Calculated properties

## bare, unpassivated (10-10) AlN, surface Al atom (bonded to H and 3 N; 0.1 Å above the adsorbate-free surface's top heavy atom; one of 2 alike) beside reacted trisilylamine (split into H7NSi3 (on N) and 2 × H (on Al)), surface coverage 1.08 nm⁻²
HSE06 ΔSCF on r²SCAN+rVV10 geometries results
remark: its lab check passed, but had no case like this; its calibration, in a metal, may not carry over; other products may be lower
Al 2p3/2 binding energy (referenced to the vacuum level of the adsorbate-free surface, calibrated to one measured line): 77.79 eV

## clean α-Al2O3(1-102), surface Al atom (bonded to 5 O, and to O of the adsorbate; 0.3 Å below the adsorbate-free surface's top heavy atom; one of 2 alike) beside intact adsorbed acetylacetone (enol), surface coverage 0.82 nm⁻²
r²SCAN ΔSCF on r²SCAN+rVV10 geometries results
remark: its calibration, in a metal, may not carry over; at best metastable, as a reacted form is lower
Al 2p3/2 binding energy (referenced to the vacuum level of the adsorbate-free surface, calibrated to one measured line): 79.32 eV

## clean Al(111), surface Al atom (bonded to 4 Al, and to Cl and W of the adsorbate; 1.2 Å above the adsorbate-free surface's top heavy atom) beside the adsorbed product of the step WCl4* → WCl3* + Cl* (earlier: WCl5 dissociates at its bond to Cl), surface coverage 0.91 nm⁻²
r²SCAN ΔSCF on r²SCAN+rVV10 geometries results
remark: its lab check passed, but had no case like this; the product may have lower forms
Al 2p3/2 core-level binding energy relative to EF (calibrated against one experimental peak): 72.68 eV
Al 2p3/2 binding energy shift relative to the substrate peak: 0.03 eV
initial-state Al 2p3/2 chemical shift referenced to the substrate signal: -0.07 eV
relaxation contribution to the Al 2p3/2 chemical shift with respect to the substrate peak: 0.10 eV

## hydroxylated h-La2O3(0001) with 10.0 OH nm⁻², Al atom (in CH3AlCl; bonded to C and Cl, and to 2 O of the surface) of the adsorbed product of the step O-H* + AlMe2Cl → O-AlMeCl* + CH4, surface coverage 0.83 nm⁻²
HSE06 ΔSCF on r²SCAN+rVV10 geometries results
remark: its lab check passed, but had no case like this; one of several forms of this termination; the surface is metastable, as it has a lower form; its calibration, in a metal, may not carry over; the product may have lower forms; a little less sure, as it converged slowly
Al 2p3/2 binding energy (referenced to the vacuum level of the adsorbate-free surface, calibrated to one measured line): 77.15 eV

## GaAs(110) with one OH on each surface Ga atom and one H on each surface As atom, Al atom (in C2H6Al; bonded to 2 C, and to 2 O of the surface) of the adsorbed product of the step O-H* + AlMe3 → O-AlMe2* + CH4, surface coverage 0.74 nm⁻²
r²SCAN ΔSCF on r²SCAN+rVV10 geometries results
remark: its lab check passed, but had no case like this; the surface is metastable, as it has a lower form; its calibration, in a metal, may not carry over; the product may have lower forms
Al 2p3/2 binding energy (referenced to the vacuum level of the adsorbate-free surface, calibrated to one measured line): 77.14 eV

## OH- and NH-covered beta-phase Si3N4(0001) (6.0 and 6.0 per nm², respectively), Al atom (bonded to 3 C, and to O of the surface) of intact adsorbed AlMe3, surface coverage 0.67 nm⁻²
HSE06 ΔSCF on r²SCAN+rVV10 geometries results
remark: its lab check passed, but had no case like this; the surface is metastable, as it has a lower form; its calibration, in a metal, may not carry over
Al 2p3/2 binding energy (referenced to the vacuum level of the adsorbate-free surface, calibrated to one measured line): 77.82 eV